First-principles data

compound & symmetry & method & lowest optical phonon frequency at Γ (imaginary shown as negative) [1/cm] \\
\hline
ordered Mo0.5W0.5O3 & P4mm & PET-MAD-S 1.6 (machine-learned potential) & -178.4 \\